Simulation summary

HISS predicts that the FeGa3Nb2(10-10) surface [P63/mmc] (d_slab = 8.7 Å) has a calculated band gap of 0.00 eV.